Calculated properties

DFT-r2SCAN gives the [1-210](20-21) symmetric tilt GB (tilt axis, then GB plane) in hcp Ru a d_min(Ru-Ru) of 2.35 Å.